{"compound": "cubic AlP", "system": "As atom occupying a P lattice site, charge-neutral", "method": "r²SCAN", "on-site force constant of As (in any direction) [eV/Å²]": 12.1}
{"compound": "elementary step BH3* → BH2* + H* on F-covered Mo(110) with 7.1 preadsorbed F atoms per nm²", "system": "1.12 nm² surface supercell", "method": "r2SCAN+rVV10//rev-vdW-DF2", "remark": "the same calculation in rev-vdW-DF2 missed its lab check on clean surfaces' barriers; the layer rearranges into a higher form than its reference, and a lower one may exist", "activation barrier from the adsorbed reactant [eV]": 0.10, "reverse activation barrier from the separately adsorbed products [eV]": 0.44, "energy of the transition state less that on the clean surface, both relative to the gas [eV]": 0.14}
{"compound": "bare W(110)", "system": "reaction acetone → C3H5O* + H* (by C-H scission), 1.13 nm² cell", "method": "RPBE//r2SCAN+rVV10", "remark": "not checked against measurements", "reaction energy (from the separated reactants to the adsorbed products, with the surface annealed) [eV]": -1.14}
{"compound": "monoclinic ZrO2", "space_group": "P21/c", "system": "Al on Zr's site, net spin 2 μB at charge +1 and 1 μB at charge 0", "method": "r²SCAN", "remark": "the same atoms are lower as another defect; the host also self-traps holes; from an extrapolated curve; such barriers missed their lab check, and real ones can be far lower", "classical capture barrier from the configuration-coordinate curves (hole capture at charge 0) [eV]": 0.17, "Marcus capture barrier (hole capture at charge 0) [eV]": 0.17}
{"compound": "the gas-phase dissociation OtBu → Me2CO + CH3", "system": "parent molecule: tert-butoxyl radical", "method": "CCSD(T)//ωB97X-D3(BJ)", "remark": "not checked against measurements", "bond dissociation energy at 0 K [eV]": 0.07}
{"compound": "organosilicate glass (SiCOH) with two methyl groups to three Si (modelled as Si27C18O45H54)", "system": "reaction Si-O + CH3OH → Si-OCH3 + H-O of one molecule with one Si-O bond, at one 1.63 Å bond picked for a low transition state, with the attacked Si bonded to 4 O, and the leaving O to 2 Si at an angle of 134° to the bond", "method": "r2SCAN on r2SCAN+rVV10 geometries", "remark": "not checked against measurements; the glass is a bond-switching model", "energy of the molecule beside the bond before it reacts (relative to the free gas and the empty glass) [eV]": -0.22}
{"compound": "OH-covered a-SiO2 with 4.1 OH nm⁻²", "system": "reaction O-H* + SiPh(OMe)3 → O-SiPh(OMe)2* + MeOH (first ligand exchange), surface cell area 1.45 nm²", "method": "HSE06-D3(BJ)//r2SCAN+rVV10", "remark": "r2SCAN+rVV10 missed its lab check on barriers; one patch of a glass that a learned potential made", "activation barrier (from the adsorbed state) [eV]": 1.47, "transition-state energy (relative to the separated reactants) [eV]": -0.17, "reverse barrier (from the adsorbed products) [eV]": 1.32, "overall barrier (largest rise from any state to a later one, desorption included) [eV]": 1.47}
{"compound": "gas-phase dissociative electron attachment e⁻ + (SiMeCl2)2 → CH3SiCl2SiCl2CH2⁻ + H", "system": "parent molecule: 1,1,2,2-tetrachloro-1,2-dimethyldisilane", "method": "CCSD(T)//ωB97X-D3(BJ)", "remark": "not checked against measurements", "thermochemical threshold energy at 0 K [eV]": 2.01}
{"compound": "β-Ga2O3", "system": "Sn atom occupying a Ga lattice site, Ga_oct site, charge state +1, n_def = 1 × 10²⁰ cm⁻³, scattering by free carriers not included", "method": "r2SCAN + T-matrix and Boltzmann transport", "remark": "this method missed its lab check on dopants that give free carriers", "mean phonon-defect scattering rate from the mass change alone (1.5 THz) [ns⁻¹]": 0.25, "mean phonon-defect scattering rate from the mass change alone (2 THz) [ns⁻¹]": 1.1, "mean phonon-defect scattering rate from the mass change alone (3 THz) [ns⁻¹]": 9.9, "mean phonon-defect scattering rate from the mass change alone (4 THz) [ns⁻¹]": 26, "mean phonon-defect scattering rate from the mass change alone (6 THz) [ns⁻¹]": 15}
{"compound": "first transition state in the aqueous oxidation of the Ge-Si bond of Ge(SiH3)(OH)2-SiH3 (a cluster model of SiGe) by H2O2", "system": "6 further explicit waters, etchant at 1 mol/L, multistep oxidation; at this point: Si-O forms and 3 H transfers", "method": "ωB97M-V/SMD//B3LYP-D4", "Ge-Si Wiberg bond order (bond to the leaving group)": 0.87, "intrinsic atomic orbital charge on the central Ge [e]": 0.79, "intrinsic atomic orbital charge on the leaving Si [e]": 0.55}
{"compound": "PMe3 adsorbed on hydroxylated α-Al2O3(0001), with 15.3 bridging OH per nm²", "system": "0.73 intact molecules per nm²", "method": "rev-vdW-DF2//r2SCAN+rVV10", "remark": "not checked against measurements", "adsorption energy (negative if bound) [eV]": -0.57}
{"compound": "GeS2 in the amorphous state", "system": "one Ar atom, at the bottleneck of one simulation cell, centered 2.17 Å from the nearest atom of the unperturbed glass, shortest guest–host contact Ar···S 3.23 Å", "method": "r2SCAN+rVV10", "remark": "not checked against measurements; a learned potential made the glass; the top is approximate, as no saddle converged", "barrier to permeation (highest point of the easiest path through the glass, relative to the free gas) [eV]": 0.56, "barrier to diffusion (highest point of the easiest path through the glass, relative to the lowest site) [eV]": 0.65, "zero-point correction to the barrier to permeation [eV]": 0.01}
{"compound": "h-BN (monolayer, free-standing), defect: P_N", "method": "dielectric-dependent range-separated hybrid r2SCAN", "remark": "the electrons may not be bound; such values missed their lab check", "transition level above valence band (0/-1) [eV]": 7.28, "transition level relative to the vacuum level (0/-1) [eV]": -0.56}
{"compound": "(001) face of bare monoclinic HfO2", "system": "ordered monolayer of the carboxylic acid C19H38O2 (R-COOH → RCOO* + H*, R = octadecyl, H* on a surface anion), 3.79 molecules/nm², 1 per cell", "method": "r2SCAN+rVV10 on rev-vdW-DF2 geometries", "remark": "this kind of calculation missed its lab check; such changes were mostly too negative; includes a rearrangement of the surface", "change in work function on coating (the step in the vacuum level, with no band bending) [eV]": -1.83}
{"compound": "gaseous Pt(MeCp)(SiH3)(CH3)2", "method": "ωB97X-D3(BJ)", "dipole moment [D]": 2.37}
{"compound": "the reaction MoOBr3* → MoBr3* + O* on Si-terminated Mo3Si(110)", "method": "r2SCAN+rVV10//rev-vdW-DF2", "remark": "this method puts whole depositions too far uphill", "reaction energy (each species adsorbed separately) [eV]": -0.06}
{"compound": "gas-phase dissociative ionization e⁻ + SiH2(py) → SiH2⁺ + pyridine + 2 e⁻", "system": "py: pyridine", "method": "r2SCAN-D4//ωB97X-D3(BJ)", "remark": "not checked against measurements", "thermochemical threshold energy at 0 K [eV]": 10.41}
{"compound": "tetragonal CuAl2", "space_group": "No. 140", "system": "chlorine displaced off-center from the aluminum lattice site", "method": "RPBE", "remark": "not checked against measurements", "formation energy relative to that of Cl's most stable site (extreme Cu-rich limit, where a native defect costs no energy) [eV]": 0.00, "formation energy relative to that of Cl's most stable site (extreme Al-rich limit, where a native defect costs no energy) [eV]": 0.02, "formation energy relative to that of Cl's most stable site (chemical potentials midway between their two extremes) [eV]": 0.00}
{"compound": "gas-phase dissociative electron attachment e⁻ + Ta(NtBu) → Ta + NtBu⁻", "method": "ωB97M-V//ωB97X-D3(BJ)", "remark": "not checked against measurements; unsure, as CCSD(T) disagrees; an atom's spin-orbit lowering may be too small", "thermochemical threshold energy at 0 K [eV]": 5.23}
{"compound": "polar orthorhombic (Pca21) Hf0.5Zr0.5O2", "system": "(001) film at +3% biaxial strain, one quasi-random Hf16Zr16O64 cell, lowest unconstrained path found for polarization reversal in 32 formula units", "method": "r²SCAN", "remark": "not checked against measurements; the path passes a structure below both polar states; its saddle is one of uniform reversal", "switching barrier [meV per formula unit]": 1.9}
{"compound": "amorphous InGaZnO_x (In/Ga/Zn molar ratio 1/1/4)", "system": "O atom (bonded to 4 Zn; 2.86 Å from the defect) at an O vacancy holding one H (charge -1; as H on metal; the missing O was bonded to 1 In, 1 Ga and 2 Zn; nearest metals Zn at 1.6 Å, In at 1.6 Å, Zn at 2.1 Å, Zn at 2.4 Å and Ga at 2.9 Å)", "method": "r²SCAN", "remark": "such values missed their lab check; a learned potential made the glass; it may ionize in a larger cell; metals trap two of the electrons, and in HSE06 such forms are almost never as stable as charge +1", "quadrupole coupling C_Q of ¹⁷O [MHz]": -2.54, "field-gradient asymmetry η": 0.62}
{"compound": "Si vacancy with added 3 H near the interface of HfO2/SiO2 on Si0.75Ge0.25(001) strained to Si", "system": "depth 3.1 Å in Si0.75Ge0.25 from interface 1, upper Si0.75Ge0.25(001)/SiO2 interface", "method": "TASK", "remark": "one site in one model; one charge is only metastable; the same calculation in HSE06 missed its lab check", "transition level above valence band of Si0.75Ge0.25 (+1/0) [eV]": -0.07}
{"compound": "N diffusion from below toward the Si-terminated (111) facet of C54 TiSi2", "system": "axes a < b < c, 1.5 N atoms/nm², from its most stable site up to 2.15 Å deep to that on the surface", "method": "r2SCAN+rVV10 on rescaled rev-vdW-DF2 geometries", "remark": "not checked against measurements; the clean surface is partly reconstructed", "overall barrier (without zero-point energy) [eV]": 0.53}
{"compound": "chd adsorbed on Ru(0001) precovered with 1.9 (EtCp) per nm²", "system": "1.59 nm² cell, chd: 1,3-cyclohexadiene", "method": "rev-vdW-DF2", "remark": "this method missed its lab check on clean surfaces; the clean surface's cell may differ in width", "change in adsorption energy from the clean surface (positive if weaker) [eV]": 0.35}
{"compound": "a-InGaZnO4 at a low density of 4.75 g/cm³", "system": "O atom (bonded to 1 In, 1 Ga and 1 Zn at 1.85 to 2.07 Å), defect-free, melt-quenched sample 4", "method": "r2SCAN with semicore states", "remark": "such values missed their lab check; a learned potential made the glass", "quadrupole coupling C_Q of ¹⁷O [MHz]": 3.80}
{"compound": "Si", "system": "pair made of a F interstitial and substitutional C, charge +1, C1 but nearly Cs symmetry, local vibrational mode: the 2nd highest of 4", "method": "HSE06 at r2SCAN's lattice", "harmonic wavenumber (64-site cell, one k-point) [cm-1]": 635}
{"compound": "metathesis reaction TiI4 + AlH(CH3)2 → TiHI3 + Al(CH3)2I in the gas phase", "method": "CCSD(T)//ωB97X-D3(BJ)", "remark": "not checked against measurements", "reaction enthalpy at 298 K [kJ/mol]": 18.2}
{"compound": "gas-phase reaction Ga(OtBu)3 → Ga(OtBu)2 + OtBu", "method": "ωB97M-V//PBE0-D3(BJ)", "remark": "not checked against measurements", "bond dissociation enthalpy at 298 K [kJ/mol]": 381.8, "Gibbs energy of reaction at 298 K and 1 bar [kJ/mol]": 319, "Gibbs energy of reaction at 500 K and 1 bar [kJ/mol]": 274, "Gibbs energy of reaction at 700 K and 1 bar [kJ/mol]": 229}
{"compound": "the aqueous oxidation of the Ge-Ge bond of GeH2(GeH3)-GeH3 (a cluster model of germanium) by Cl2", "system": "3 further explicit waters, etchant at 1 mol/L, one-step oxidation", "method": "r2SCAN-D4/SMD//B3LYP-D4", "remark": "this method missed its lab check", "Gibbs energy of the reactant complex relative to the separated reactants (25 °C) [kJ/mol]": 30.2, "Gibbs energy of the transition state relative to the separated reactants (2 Ge-Cl bonds form, Ge-Ge breaks and Cl-Cl breaks, 25 °C) [kJ/mol]": 61.8, "Gibbs energy of the product complex relative to the separated reactants (25 °C) [kJ/mol]": -253.9}
{"compound": "dimerized Ge(100) (2×1) fully covered by OH/H pairs, one per dimer, with the OH groups in line along one side of the row", "system": "adsorbed product of the step O-H* + SiH3(NiPr2) → O-SiH3* + HNiPr2, at a coverage of 0.78/nm²", "method": "r2SCAN on r2SCAN+rVV10 geometries", "remark": "the product may have lower forms", "shift of the vacuum level by the adsorbate (relative to the adsorbate-free surface) [eV]": 0.09}
{"compound": "HfI4/hydroxylated anatase TiO2(001), terminal OH density 4.7 nm⁻²", "system": "0.78 intact molecules per nm²", "method": "HSE06-D3//r2SCAN+rVV10", "remark": "not checked against measurements; the real surface's reconstruction is left out", "adsorption energy (negative if bound) [eV]": -1.88}
{"compound": "the gas-phase dissociation Si(NsBu2)⁻ → Si + NsBu2⁻", "method": "ωB97M-V//ωB97X-D3(BJ)", "remark": "not checked against measurements; a ground state's spin is unsure", "dissociation energy at 0 K [eV]": 3.13}